First-principles data

We ran r2SCAN meta-GGA on an H on metal at an O vacancy holding one H (charge +1) in a-InGaZnO (In:Ga:Zn = 2:1:1) (remark: such values missed their lab check, which had only other elements; a learned potential made the glass; some sites include a lasting rearrangement of the glass) and found that its ²H quadrupole coupling constant magnitude C_Q averaged over the 4 sites where the ²H bonds to 1 In and 1 Ga is 0.065 MHz and its ²H quadrupole coupling constant magnitude C_Q averaged over the 3 sites where the ²H bonds to 1 In and 1 Zn is 0.062 MHz.

When a hydroxyl's H at an O vacancy holding two H (charge +2) in amorphous In-Ga-Zn oxide (In:Ga:Zn = 1:2:1) is calculated with LAK on r²SCAN geometries (remark: such values missed their lab check, which had only other elements; a learned potential made the glass; some sites include a lasting rearrangement of the glass), the ²H nuclear quadrupole coupling constant C_Q (mean absolute value, 8 sites) is 0.228 MHz, the min. absolute ²H QCC (C_Q, 8 sites) is 0.132 MHz, the ²H quadrupole coupling e²qQ/h (C_Q), largest magnitude among 8 sites is 0.307 MHz and the 1σ variation over 8 sites in the unsigned ²H NMR quadrupolar coupling C_Q is 0.059 MHz.